compound	space group	method	result
Ti2Nb2CN3	R-3m	r²SCAN	bulk modulus B 295 GPa
CsRbCdSiSe4	Pca2_1, no. 29	r2SCAN+rVV10	volume 31 Å³ per atom